Compound	Space group	System	Method	Remark	Result
alpha-Al2O3	-	complex of C incorporated on the Al sublattice and an Al vacancy, charge 0, spin 1, about C1 symmetry, nucleus: Al with 6 O at 1.89 to 1.95 Å, part of the defect, 3.71 Å from the atom with the most spin	DD-PBE0 on HSE06 geometries	the ground state is unsure; the isotropic part lacks core polarization	²⁷Al isotropic hyperfine coupling constant -0.15 MHz; ²⁷Al dipolar hyperfine coupling b (A_∥ = a_iso + 2b) 0.23 MHz
CH2C(O)CHC(C)O on Rh(211)	-	-	rev-vdW-DF2	-	minimum adsorbate–surface C–Rh distance 1.98 Å; minimum adsorbate–surface O–Rh distance 2.05 Å; longest C–C bond in the adsorbed species 1.48 Å; r_max(C–O), adsorbate-internal bonds 1.32 Å
body-centered tetragonal NbO2	I41/a	As incorporated on the O sublattice, on the 16f site with 3 Nb neighbours at a mean 2.08 Å	HSE	this charge state isn't settled	d_min(As–Nb), q = +1 2.42 Å; off-center distance of the As dopant, charge state +1 0.61 Å; d_min(As–Nb), q = -1 2.48 Å; off-center distance of the As dopant, charge state -1 0.64 Å
a-HfO2 on a-InGaZn4O7	-	model's 9 O atoms bonded to two Zn, one Ga and one In in the amorphous InGaZn4O7 in a stack	PBEsol on HSE06 geometries	atoms' shifts narrowly missed their lab check; one small model of the interface	mean initial-state ΔBE(O 1s) relative to the a-InGaZn4O7 interior average 0.17 eV; initial-state O 1s XPS shift (minimum, referenced to the average peak position inside the amorphous InGaZn4O7 film) -0.39 eV; max initial-state ΔE_B(O 1s) relative to the average E_B inside the amorphous InGaZn4O7 0.60 eV
Ru(0001) (clean surface)	-	surface Ru atom (bonded to 9 Ru, and to C and W of the adsorbate; level with the adsorbate-free surface's top heavy atom; one of 2 alike) beside reacted W(CO)6 (split into C5O5W (on Ru) and CO (on Ru)), coverage 0.99 per nm²	r2SCAN+rVV10	other products may be lower	lower end of the Ru–Ru bond-length range 2.58 Å; largest bonded Ru–Ru distance 2.75 Å; substrate–adsorbate bond distance d(Ru–C) 2.06 Å; substrate–adsorbate bond distance d(Ru–W) 2.64 Å
alpha-GeSe	Pnma	Ru incorporated on the Ge sublattice, with the pure elements as reservoirs	HSE	a hybrid suits this metal reservoir poorly; not checked against measurements	E_form (E_F at midgap) 0.45 eV; stable charge state q at midgap E_F 0.00 e; charge-state 0 formation energy (E_F at the VB maximum) 0.45 eV; charge-state -1 formation energy (E_F at the VB maximum) 1.45 eV; charge-state -2 formation energy (E_F at the VB maximum) 2.56 eV
θ-CuAl2 (101)[010] STGB containing P substituted for Cu	-	1.08 solute atoms per nm²	r2SCAN + Landauer transport	this method missed its lab check on pure metals' clean boundaries; a lower structure of the clean boundary exists; the solute hardly binds there; the solute's site lies off the boundary plane; may not be converged	solute contribution to the specific grain boundary resistance 0.146 fΩ m²; specific resistance (resistance × area) 0.814 fΩ m²; mean electron reflection probability 44.3 %; ballistic Landauer conductance per unit area 0.5442 ×10¹⁵ S/m²
Si(100)-2×1 fully covered by H-Si-Si-H dimers	-	one impact of a neutral 25 eV Ar atom, incident along the normal, on a line that passes 1.92 Å from Si 1.2 Å below the top and 0.14 Å from Si 2.5 Å below the top, slab at 0 K, at the moment of the greatest force on the projectile	RPBE on r2SCAN geometries	not checked against measurements; one trajectory, not a mean	potential energy V (zero for the slab at rest with the projectile far away) 14.29 eV
conversion of adsorbed N2H4 and adsorbed fluorine into adsorbed NH2NH and adsorbed HF on Mo(111)	-	-	harmonic transition-state theory on r2SCAN+rVV10//rev-vdW-DF2	the same calculation in rev-vdW-DF2 missed its lab check on barriers; a lower minimum lies just before the saddle	log10 k_fwd (s⁻¹ per site, unit coverages) at 200 °C 8.0; log10 k_fwd (s⁻¹ per site, unit coverages) at 300 °C 8.8; log10 k_fwd (s⁻¹ per site, unit coverages) at 400 °C 9.4
gas-phase ion-pair formation e⁻ + iPrOH → CH3CH(CH2)OH⁺ (rearranged) + H⁻ + e⁻	-	parent molecule: isopropanol	ωB97M-V//ωB97X-D3(BJ)	not checked against measurements	thermodynamic threshold (T = 0 K) 9.22 eV
water attack on cluster-modeled GaAs (Ga(OH)2(H2O)-AsH2) with Ga-As bond rupture in aqueous solution	-	no further explicit waters, etchant at 1 mol/L, hydrolysis	DLPNO-CCSD(T)/CBS//B3LYP-D4 plus ωB97M-V/SMD solvation	this method missed its lab check; the change with temperature is unreliable; the metal has fewer neighbors than in many solids, so may react far more easily than its film; the metal may hold too few waters; ωB97M-V's barriers on metals are below measured ones	decadic logarithm of the Eyring–Polanyi rate per bond in s⁻¹ at 80 °C in neat water -3.9; decadic logarithm of the Eyring–Polanyi rate per bond in s⁻¹ at 160 °C in neat water -1.8
amorphous InGaZnO4 of low density (4.75 g/cm³)	-	In atom (neighbours O at 2.07, 2.08, 2.09 and 2.15 Å; nearest metal Ga at 3.12 Å; 2.27 Å from the defect) at an O vacancy (charge +1; the missing O was bonded to 3 In; nearest metals In at 2.0 Å, In at 2.3 Å, In at 2.4 Å, Ga at 3.3 Å and Ga at 3.7 Å)	r²SCAN	not checked against measurements; a learned potential made the glass; this method's Ga and In couplings were 30 to 70% too small in two measured radicals; the isotropic part lacks core polarization; this form is never the stable one in HSE06	isotropic hyperfine parameter a for In-115 539 MHz; ¹¹⁵In hyperfine coupling tensor principal component (smallest in magnitude) 510 MHz; ¹¹⁵In HFCC (intermediate-magnitude principal component) 516 MHz; principal value of A(¹¹⁵In) with the largest magnitude 590 MHz